First-principles data

PBE0-D3(BJ)//ωB97X-D3(BJ) run on gas-phase dissociative electron attachment e⁻ + HfCpMe2 → HfCpMe + CH3⁻ (remark: not checked against measurements) finished: thermochemical threshold E_th(0 K) = 3.19 eV